First-principles data

formula, system, method, remark, result
β-Si3N4(0001) with surface group densities of 6.0 nm⁻² (OH) and 6.0 nm⁻² (NH), "HfCl4 adsorbed on a full inhibitor layer of bis(dimethylamino)dimethylsilane (bound by SiMe2(NMe2)2 + H* → SiC4H12N* + C2H7N; 2.0 per nm²), less one molecule per cell,, A = 1.50 nm² per cell", r²SCAN+rVV10, the slab has a lower form, shortest distance from the molecule's Cl to the surface's H 2.35 Å; shortest distance from the molecule's Hf to the surface's O 1.98 Å; height of the precursor's Hf above the undisturbed layer's top heavy atom -0.9 Å; net Bader charge of the adsorbed molecule -0.16 e
"SiO2(101) (α-cristobalite, single SiOH: 4.9 nm⁻²)", "Si atom (in Cl2H2NSi; bonded to N and 2 Cl, and to O of the surface) of the adsorbed product of the step O-SiCl3* + NH3 → O-SiCl2(NH2)* + HCl (earlier: SiCl4 binds at O-H and loses Cl as HCl), coverage 0.61 × 10¹⁴ cm⁻²", r²SCAN+rVV10, the product may have lower forms, bond length Si-N 1.71 Å; shortest bond length Si-Cl 2.03 Å; longest bond length Si-Cl 2.04 Å; bond length Si-O (to the surface) 1.60 Å; height above the adsorbate-free surface's top heavy atom 1.2 Å
InGaZnO4 in the amorphous state, "Zn atom (bonded to 4 O; 3.58 Å from the defect) at an O vacancy (charge +2; the missing O was bonded to 2 In, 1 Ga and 1 Zn; nearest metals Ga at 2.2 Å, Zn at 2.4 Å, In at 2.4 Å, In at 3.0 Å and Zn at 3.4 Å)", DFT-r2SCAN, such values missed their lab check; a learned potential made the glass, quadrupole coupling C_Q of ⁶⁷Zn -19.3 MHz; field-gradient asymmetry η 0.70
"amorphous multicomponent oxide with In, Ga and Zn cations in a mole ratio of 1:1:2", "O atom (neighbours Zn at 1.91 Å (which has 4 O), Zn at 1.92 Å (5 O), In at 2.14 Å (6 O)), quenched structure 4, no defects, broadening of 1 eV, energy axis shifted so the ZnO peak matches experiment", r²SCAN with half a core hole, not checked against measurements; a learned potential made the glass, peak cross-section of the O K-edge absorption (1st of 2 peaks) 1.14 Mb; peak cross-section of the O K-edge absorption (2nd of 2 peaks) 0.79 Mb
surface decomposition of SiClF* to SiF* + Cl* on the Si termination of tetragonal-phase MoSi2(112), -, harmonic transition-state theory on optB88-vdW//rev-vdW-DF2, the same calculation in rev-vdW-DF2 missed its lab check on barriers; the surface itself rearranges, "log10 of the backward rate constant in s⁻¹ (300 °C, per site at unit coverages) 8.4"
tantalum at a coherent Σ3 (111)[1-10] twin boundary in face-centered cubic copper, GB solute coverage = 1.51 atoms nm⁻², DFT-r2SCAN, this method missed its lab check; the solute's site lies off the boundary plane, segregation energy from its most stable site in bulk Cu (negative if bound) (most stable site) -0.01 eV
"near-interfacial V_O in an amorphous ZrO2/Al2O3 bilayer, both layers amorphous", "3-coordinated site (all Al) in amorphous Al2O3, 4.2 Å away from interface 2", DFT-HSE06, one site in one model, "net spin moment (charge state +1) 1 μB; shortest distance across the vacancy, Al-Al (charge state +1) 2.91 Å; largest Hirshfeld spin of one atom, on Al (charge state +1) 0.28 μB"
gas-phase EI fragmentation BiCl3 + e⁻ → [BiCl2]⁺ + Cl + 2e⁻, -, PBE0-D3(BJ)//ωB97X-D3(BJ), not checked against measurements, thermochemical threshold energy at 0 K 11.44 eV
polar orthorhombic (Pca21) Hf0.5Zr0.5O2 with Ge on 6.25% of the cation sites, "(001) film at -3% biaxial strain, one quasi-random Hf15Zr15Ge2O64 cell, single domain, axis 1 the long one and 3 along the polarization as counted from fluorite", r²SCAN+rVV10, not checked against measurements, piezoelectric constant e31 -0.80 C/m²; piezoelectric constant e32 -1.73 C/m²; piezoelectric constant e15 -0.04 C/m²; piezoelectric constant e24 0.74 C/m²
clean (100)-oriented TiN surface, "reaction Mo(PhEt)2 → Mo(PhEt)* + PhEt* (Mo(PhEt)2 = bis(ethylbenzene)molybdenum) at a full inhibitor layer of ethanol (bound by EtOH → C2H5O* + ½ H2; 6.7 per nm²), 1.78 nm² supercell, gas pressure 10 Pa", transition-state theory on r²SCAN+rVV10, "not checked against measurements; a structure isn't fully relaxed; a surface atom is drawn up, over an unknown barrier; from a constrained structure, not a true saddle; its electronic state is in doubt; with estimated vibrations", log10 of the prefactor of the reaction from the adsorbed state in s⁻¹ (250 °C) 12.8; log10 of the rate constant of the reaction from the adsorbed state in s⁻¹ (250 °C) -65.3
gas-phase ligand exchange Rh(acac)(cod) + Si2H6 → RhH(cod) + CH3C(O)CHC(CH3)OSiH2SiH3, "acac: acetylacetonate, cod: 1,5-cyclooctadiene", transition-state theory with Eckart tunneling on r²SCAN-D4//ωB97X-D3(BJ), not checked against measurements, "log10 of the rate constant in cm³ molecule⁻¹ s⁻¹ (100 °C, high-pressure limit) -29.9; log10 of the rate constant in cm³ molecule⁻¹ s⁻¹ (200 °C, high-pressure limit) -25.1; log10 of the rate constant in cm³ molecule⁻¹ s⁻¹ (300 °C, high-pressure limit) -22.3; log10 of the rate constant in cm³ molecule⁻¹ s⁻¹ (400 °C, high-pressure limit) -20.9"
an O dangling bond (backed by two Hf) near the interface of amorphous HfO2 on monolayer WS2, 1.2 Å into the amorphous HfO2 from interface 1, HSE06+D3(BJ), one site in one model; this method missed its lab check, transition level above valence band of monolayer WS2 (0/-1) 0.00 eV
bond scission in adsorbed SiF3 yielding SiF2* + F* on the Ni/Si termination of NiSi(010) (Miller indices for b < a < c), -, r²SCAN+rVV10//rev-vdW-DF2, not checked against measurements, reaction energy (each species adsorbed separately) -0.42 eV
adsorbed CH2CCHC(CH2)O on Sc–Si-terminated ScSi(010) (lattice constants ordered c < a < b), -, rev-vdW-DF2, -, shortest bond from adsorbate C to surface Sc 2.25 Å; shortest bond from adsorbate O to surface Sc 2.00 Å; longest C-C bond length within the adsorbate 1.48 Å; C-O bond length within the adsorbate 1.33 Å
4H-silicon carbide, "(V_{Si}–P_{Si}) defect complex, 4H polytype, charge -2, spin 1/2, on the hexagonal site of Si and the quasi-cubic site of Si, about C1 symmetry, nucleus: Si with 4 C at 1.83 to 1.91 Å, 1.83 Å from the atom with the most spin, the higher in isotropic coupling's size of 2 such", PBEsol on HSE06 geometries, the isotropic part lacks core polarization, isotropic ²⁹Si hyperfine coupling a 19.4 MHz; axial ²⁹Si hyperfine coupling b (A∥ = a + 2b) 0.70 MHz
the aqueous equilibrium C6H22N4⁴⁺ ⇌ C6H21N4³⁺ + H⁺, "ligand, in any protonation state: triethylenetetramine", ωB97M-V/SMD//B3LYP-D4 with 12 explicit outer waters plus a DLPNO-CCSD(T) correction found without them, the method's mean absolute error on like measurements is 1.0 log units, pKa at 25 °C 4.6